First-principles data

Compound; Space group; Case; Theory; Static dielectric constant
CsBrF2; #194; -; r²SCAN; 5.3
pseudobrookite-type dialuminium titanium pentaoxide; -; uniaxial strain ∥ [001]: -2%; GGA-PBEsol; 13.1
Rb3TeO3F3; #146; same cell size and shape as Cs3TeO3F3; r²SCAN; 9.5
BaGa2Se4; #66; -; GGA-PBEsol; 10.2